Calculated properties

compound  space group  system  functional  remark  result
4H-SiC  P63mc  Sc on Si's site next to interstitial C, 4H polytype, charge -2, spin 1/2, on the quasi-cubic site of Si, about Cs symmetry, nucleus: C with 4 Si at 1.87 to 1.90 Å, 3.04 Å from the atom with the most spin, mean of 2 alike  r²SCAN on HSE06 geometries  in a test radical the isotropic part was over 25% off the all-electron value  isotropic ¹³C hyperfine coupling constant 21.3 MHz; axial component b of the carbon-13 hyperfine tensor (A∥ = a + 2b) 1.15 MHz
C  Fd-3m, #227  vacancy–Mg complex (V_C–Mg_C), charge +1, spin 3/2, about C2h symmetry, nucleus: C with 4 C at 1.53 to 1.56 Å, 4.46 Å from the atom with the most spin, mean of 4 alike  PBEsol on HSE06 geometries  a state with opposed spins is lower; the ground state is unsure; not a gapped ground state in this method  isotropic ¹³C hyperfine coupling constant 4.40 MHz; axial component b of the carbon-13 hyperfine tensor (A∥ = a + 2b) 0.85 MHz; site spin magnetisation (Voronoi-cell integration) 0.019 electrons